First-principles data

Zn2HgS3 (11-20) [R3m], 7.8-Å-thick slab; r2SCAN; electron affinity χ: 4.13 eV
Sn3La3Ca2 [P6_3/mcm], neutral lanthanum monovacancy, 32 atoms per supercell; HISS; density of states within about 0.4 eV of the Fermi energy: 0.271 states/eV per atom
PtFe5Pd [Cm]; SCAN+rVV10 (remark: doubtful: it includes the strain energy of another functional's geometry); excess enthalpy over a mechanical mixture of C2/m PdPt6 and C2/m PdFe6: -133.0 meV per atom
In2SnS [I-42d], (110) surface, 4.4 Å film; r2SCAN; electron affinity χ: 3.60 eV
Hf4GaGeB2 [Amm2]; r2SCAN; atomic volume: 17.3 Å³ per atom
Hg2AsCl2 [C2/m], neutral arsenic self-interstitial, 40-site supercell, all Δμ = 0 relative to the elemental phases; PBEsol; energy of formation: 1.29 eV
FeMnNi2 [P4/mmm]; PET-OMat-S (machine-learned potential) (remark: doubtful: the cell and its end members may not have kept one structure); excess enthalpy over a mechanical mixture of P4/mmm NiFe and P4/mmm NiMn: 33.90 meV per atom
w-BN [P6_3mc], chlorine on the nitrogen site, 4.17% Cl doping; BLYP+D3 (remark: doubtful: the moment doesn't fit the electron count, so bands are partly filled on this k-mesh); total magnetic moment per cell: 1.506 Bohr magnetons; largest local spin magnetic moment μ_spin: 0.327 Bohr magnetons
CuZrSc4 [P4/mmm]; mTASK; density of states within about 0.4 eV of the Fermi energy: 0.960 states/eV per atom
VK2Cl3F (010) [Immm], 4.9-Å-thick slab; HSE06 (remark: not the ground state); total magnetic moment per atom: 0.43 μ_B/atom
TiLiRb2Cl6 (10-10) [P-3m1], 6.0-Å-thick slab; PBEsol+SOC; total magnetic moment per atom: 0.10 μ_B/atom
NiPd9Fe2 [P4/mmm], neutral nickel monovacancy, 48-site supercell, all Δμ = 0 relative to the elemental phases; SevenNet-l3i5 (machine-learned potential); energy of formation: 0.65 eV
pyrite-type SiN2, ruthenium on the silicon site, 6.25% Ru doping; r2SCAN; a: 4.470 angstrom; mean distance between the dopant and its 6 nearest neighbours: 2.005 angstrom; relative change in volume per atom: 2.063 %
In2MgSr8 [Immm], tin on the indium site, substitution level 1/6; HSE12s; density of states within about 0.4 eV of the Fermi energy: 0.715 states/eV per atom
PdBaO3 (110) [C2/m], 9.7-Å-thick slab; PBEsol; surface energy σ: 0.46 J m⁻²
Ni2Pt3CoSi6 [P4mm], lithium on the nickel site (site 1 of 2), substitution level 1/8; r2SCAN; density of states within about 0.4 eV of the Fermi energy: 0.271 states/eV per atom
IrVNbTi (110) [F-43m], 8.7-Å-thick slab; HSE12s; work function Φ: 4.52 eV
WN [P6_3mc], indium on the tungsten site (site 2 of 2), substitution level 1/16; r2SCAN; a: 5.749 angstrom; unit cell dimension c: 5.798 angstrom; mean distance between the dopant and its 6 nearest neighbours: 2.308 angstrom; relative change in volume per atom: 1.623 %
Cu4NiPt2 [C2/m]; r2SCAN; a: 4.591 angstrom; unit-cell parameter b: 2.660 angstrom; unit cell dimension c: 14.67 angstrom; ρ: 13.11 g/cm3; average nearest-neighbour interatomic distance: 2.529 angstrom; average distance between Ni and its 12 nearest neighbours: 2.563 angstrom
Sn2Sr3O7 [Cmcm], phosphorus on the oxygen site (site 2 of 4), substitution level 1/14; r2SCAN; a: 20.69 angstrom; unit-cell parameter b: 6.016 angstrom; unit cell dimension c: 5.885 angstrom; mean distance between the dopant and its 2 nearest neighbours: 2.383 angstrom; relative change in volume per atom: 6.839 %
AgIrLa2 [R-3m]; BEEF-vdW (remark: doubtful: it includes the strain energy of another functional's geometry); heat of formation: -0.55 eV per atom
In4NAs3 [P-4m2], neutral In vacancy (next to 2 N), 32-atom cell; PBEsol (remark: doubtful: the moment doesn't fit the electron count, so bands are partly filled on this k-mesh); total magnetic moment per cell: 1.399 Bohr magnetons; largest local spin magnetic moment μ_spin: 0.423 Bohr magnetons
Cu3SrSi2 [P6_3/mmc]; PBEsol; atomic volume: 16.5 Å³ per atom
Ca3STe2 (10-10) [P6_3/mmc], 11.0-Å-thick slab; r2SCAN (remark: doubtful: the cells may differ in a second way, such as a distortion that only some of them made, so their differences needn't come from the stated change); E_vac − E_VBM: 4.20 eV